Simulation summary

crystal, symmetry, case, method, remark, result
hexagonal InN, -, "vanadium substitutional on indium, charge +2, no free-carrier scattering, 1e20 defects/cm³, averaged over directions", PBEsol (partly with r²SCAN force constants) + T-matrix and Boltzmann transport, "the same calculation in r2SCAN missed its lab check on dopants that give free carriers; the defect's scattering is probably a little low; the change in the bonds probably reaches beyond the atoms calculated; from a small supercell, whose images affect the defect strongly; the host's gap nearly or wholly closes in this functional", LTC at 300 K with the defect modelled solely by changes in interatomic force constants 61.1 W m-1 K-1
monoclinic ZrO2, P2_1/c, "Fe_Zr defect, charge -1, 5 unpaired electrons, no free-carrier scattering, 1e20 defects/cm³, averaged over directions", r²SCAN + T-matrix and Boltzmann transport, this method missed its lab check on dopants that give free carriers; the defect's scattering is probably a little low; leaves out scattering by the defect's spin or reorientation; the host's anharmonic force constants fit less well than usual, "k_L (T = 300 K, boundary scattering length 20 nm) 4.73 W m-1 K-1; k_L (T = 300 K, boundary scattering length 100 nm) 6.63 W m-1 K-1; k_L (T = 300 K, boundary scattering length 1000 nm) 8.50 W m-1 K-1"
ZnInGaO4, R3m, "As_O defect, ordered model, (1 Ga + 3 Zn)-coordinated O site, neutral, 1 unpaired electron, averaged over directions", PBEsol (partly with r²SCAN force constants) + T-matrix and Boltzmann transport, "the same calculation in r2SCAN missed its lab check; leaves out scattering by the defect's spin or reorientation; rough, as it's largely extrapolated to long waves; the real, disordered material conducts heat much less well", phononic thermal conductivity at 300 K with 1 × 10²¹ defects per cubic centimetre 5.93 W m-1 K-1
cubic diamond (C), -, "W_C defect, charge -1, 1 unpaired electron, no free-carrier scattering, 1e20 defects/cm³", PBEsol (partly with r²SCAN force constants) + T-matrix and Boltzmann transport, "the same calculation in r2SCAN missed its lab check on dopants that give free carriers; leaves out scattering by the defect's spin or reorientation; rough, as its electronic state depends on the k-points; rough, as its distortion may be an artifact of one k-point; the force constants are rough; sensitive to a small gap between the defect's levels", lattice thermal conductivity κ_L at 300 K in the mass-only approximation for defect scattering 495 W m-1 K-1; LTC at 300 K with the defect modelled solely by changes in interatomic force constants 497 W m-1 K-1
corundum (Al2O3), -, "S_O defect, charge +4, S relaxed off the site, like an interstitial beside a vacancy, no free-carrier scattering, 1e20 defects/cm³, averaged over directions", PBEsol (partly with r²SCAN force constants) + T-matrix and Boltzmann transport, the same calculation in r2SCAN missed its lab check on dopants that give free carriers, lattice thermal conductivity κ_L at 300 K in the mass-only approximation for defect scattering 35.4 W m-1 K-1
wurtzite GaN, P63mc, "interstitial Si, charge +2, no free-carrier scattering, averaged over directions", r²SCAN + T-matrix and Boltzmann transport, this method missed its lab check on dopants that give free carriers; the defect's scattering is probably a little low; its structure depends on the supercell's size, "lattice thermal conductivity κ_L (300 K, 1e17 defects/cm³) 240 W m-1 K-1; 300 K lattice thermal conductivity at a defect density of 1E18 cm-3 234 W m-1 K-1; lattice thermal conductivity κ_l (300 K, 1e19 defects/cm³) 193 W m-1 K-1; lattice thermal conductivity κ_L (300 K, 1e20 defects/cm³) 102 W m-1 K-1; phononic thermal conductivity at 300 K with 1 × 10²¹ defects per cubic centimetre 42.0 W m-1 K-1"
4H-SiC, -, "Re_C defect, 4H polytype, quasi-cubic (k) C site, charge +3, Re relaxed off the site, no free-carrier scattering, 1e20 defects/cm³, averaged over directions", r²SCAN + T-matrix and Boltzmann transport, this method missed its lab check on dopants that give free carriers, lattice thermal conductivity κ_L at 300 K in the mass-only approximation for defect scattering 133 W m-1 K-1
zinc-blende GaAs, F-43m, "Pt_Ga defect, charge +1, no free-carrier scattering, 1e20 defects/cm³", r²SCAN + T-matrix and Boltzmann transport, "this method missed its lab check on dopants that give free carriers; the defect's scattering is probably a little low; rough, as its electronic state depends on the k-points; rough, as its distortion may be an artifact of one k-point; sensitive to a small gap between the defect's levels", "k_L (T = 300 K, boundary scattering length 20 nm) 4.79 W m-1 K-1; k_L (T = 300 K, boundary scattering length 100 nm) 7.86 W m-1 K-1; k_L (T = 300 K, boundary scattering length 1000 nm) 10.2 W m-1 K-1"
zinc-blende AlP, F-43m, "La_Al defect, neutral, 1e20 defects/cm³", PBEsol (partly with r²SCAN force constants) + T-matrix and Boltzmann transport, "the same calculation in r2SCAN missed its lab check; from a small supercell, whose images affect the defect strongly", lattice thermal conductivity κ_L at 300 K in the mass-only approximation for defect scattering 37.1 W m-1 K-1; LTC at 300 K with the defect modelled solely by changes in interatomic force constants 34.5 W m-1 K-1
beta-Si3N4, -, "Se_N defect, 2c (on the threefold axis) N site, charge -1, no free-carrier scattering, 1e20 defects/cm³, averaged over directions", HSE06 (partly with r²SCAN force constants) + T-matrix and Boltzmann transport, the same calculation in r2SCAN missed its lab check on dopants that give free carriers; the defect's scattering is probably a little low; may not be converged in the phonon mesh; this method makes the pure crystal's conductivity far too high, "k_L (T = 300 K, boundary scattering length 20 nm) 16.2 W m-1 K-1; k_L (T = 300 K, boundary scattering length 100 nm) 28.6 W m-1 K-1; k_L (T = 300 K, boundary scattering length 1000 nm) 45.8 W m-1 K-1"
rutile SnO2, P4_2/mnm, "Mg_Sn defect, charge -1, 1 unpaired electron, no free-carrier scattering, 1e20 defects/cm³, averaged over directions", PBEsol (partly with r²SCAN force constants) + T-matrix and Boltzmann transport, the same calculation in r2SCAN missed its lab check on dopants that give free carriers; the defect's scattering is probably a little low; leaves out scattering by the defect's spin or reorientation; the change in the bonds probably reaches beyond the atoms calculated; sensitive to a small gap between the defect's levels, LTC at 300 K with the defect modelled solely by changes in interatomic force constants 26.0 W m-1 K-1
diamond-cubic Ge, Fd-3m, "Na on Ge's site, charge -3, Na relaxed off the site, like an interstitial beside a vacancy, no free-carrier scattering", PBEsol (partly with r²SCAN force constants) + T-matrix and Boltzmann transport, "the same calculation in r2SCAN missed its lab check on dopants that give free carriers; from a small supercell, whose images affect the defect strongly; the host's gap nearly or wholly closes in this functional; rough, as an atom is too loosely held to be harmonic; sensitive to a small gap between the defect's levels", "lattice thermal conductivity κ_L (300 K, 1e17 defects/cm³) 49.7 W m-1 K-1; 300 K lattice thermal conductivity at a defect density of 1E18 cm-3 48.1 W m-1 K-1; lattice thermal conductivity κ_l (300 K, 1e19 defects/cm³) 38.9 W m-1 K-1; lattice thermal conductivity κ_L (300 K, 1e20 defects/cm³) 19.6 W m-1 K-1"